DFT results

When CuAu-I AlGaAs₂ ((001) plane strained biaxially by -0.5%) is calculated with rSCAN, the volume per atom is 22.7 Å3/atom.

We ran MACE-MPA-0 (machine-learned potential) on Mn3Ir (space group P63/mmc) (+5.4% shear strain between [1-100] and [0001]) and found that its elastic strain energy is 8.742 meV atom⁻¹ and its τ is 4.347 GPa.

We ran GGA-PBE on a two-dimensional structure of HfSeTe (biaxially strained in plane by +2.4%) (remark: without LO-TO splitting) and found that its highest phonon wavenumber at q = 0 (without LO–TO splitting) is 194 1/cm.

We ran PET-OMat-S (machine-learned potential) on Al₈P₃As₅ (space group Pm) and found that its GH is 41.83 GPa, its E_Hill is 105.2 GPa, its Poisson's ratio (Hill) is 0.258, its estimated Vickers hardness (empirical correlation) is 6.316 GPa, its isotropic aggregate VP is 6.375 km s⁻¹ and its isotropic aggregate VS is 3.643 km s⁻¹.

When Pb₃BrI₅ (space group P3m1) is calculated with DFT-LDA, the C13 is 12.50 GPa, the C33 is 22.46 GPa, the C44 is 7.05 GPa and the Poisson's ratio (Hill) is 0.317.

When LiSbSe₂ (space group I4₁/amd) is calculated with GGA-PBE, the formation enthalpy is -0.67 eV atom⁻¹.

We ran r²SCAN on MoHfTiSi₆ (space group P2) and found that its formation enthalpy is -0.46 eV atom⁻¹.

We ran GGA-PBEsol on FeTiLa₂O₆ (space group R3̄) ((0001) plane strained biaxially by +1%) and found that its unit-cell edge length a is 5.655 Å, its unit-cell parameter c is 13.11 Å, its mass per unit volume is 6.549 g/cc, its average distance from each atom to its closest neighbor is 2.060 Å, its minimum distance from Ti to its nearest neighbors is 1.963 Å and its longest Ti–X distance (X = first-shell neighbor) is 1.963 Å.